the first transition state in the aqueous oxidation of the Si-Si bond of SiH(OH)-Si on an edge of a ten-atom cage cut from silicon and capped with H, as on a (100) face (a cluster model of silicon) by ClO⁻, 3 further explicit waters, etchant at 1 mol/L, multistep oxidation; at this point: Si-O forms by B3LYP-D4/C-PCM -> interatomic distance r(Si-Si) for the bond to the departing group 2.356 angstrom, magnitude of the imaginary vibrational frequency 108 cm-1, interatomic distance r(Si-O) for the developing bond 2.307 angstrom, angle between the forming bond and the leaving-group bond 80 °